DFT results

- magnesite (MgCO3) in R-3c, neutral Li interstitial, 40-atom cell: GGA-PBE net spin magnetic moment per cell 1 μB, maximum local spin moment 0.364 μB
- rhombohedral TiHfNi₂O₆ in R3, Sb incorporated on the Ni sublattice (SbNi) (site 2 of 2), 1 out of 8: revPBE net spin magnetic moment per cell 13 μB, maximum local spin moment 1.546 μB
- ZnAlGaSe4 in I-4, Ge substituting for Ga, 1 in 5: GGA-PBEsol net spin magnetic moment per cell 1 μB, maximum local spin moment 0.148 μB
- monoclinic ordered Sn₀.₂Si₀.₈ in C2/m, Mg incorporated on the Si sublattice (MgSi) (site 4 of 4), 1 out of 24: r2SCAN0 (remark: doubtful) net spin magnetic moment per cell 0.497 μB, maximum local spin moment 0.041 μB